Simulation summary

r2SCAN+rVV10 predicts that C10H10Cl2HgN6O2 (P-1) (at 1.5 GPa) has a calculated energy band gap of 2.33 eV.

DD-RSH-CAM gives RbCdInI4Br2 (C2) (+1.5% biaxial strain in the (001) plane, other dimensions held) a calculated energy band gap of 4.03 eV.

r2SCAN-L predicts that CoTi₆S₂ (No. 189) has a calculated energy band gap of 0.00 eV.

HSE06 hybrid DFT predicts that MoO₃-II (No. 11) (+4.5% shear strain between [100] and [010]) has a calculated energy band gap of 3.16 eV. As measured, unstrained MoO3 (α, orthorhombic) has a band gap of 3.0 eV (bulk, approximate value).

DFT (PBEsol) gives Ga₆Sr₄O₁₂S (No. 217) a calculated energy band gap of 2.57 eV.

WC gives PtNiBa₂S₆ (No. 156) a calculated energy band gap of 0.00 eV.

DFT (PBEsol) gives MnCoC2 (Amm2) (at 6 GPa) a calculated energy band gap of 0.00 eV.

HSE06 hybrid DFT predicts that TiRh3B (Pm-3m) has a calculated energy band gap of 0.00 eV.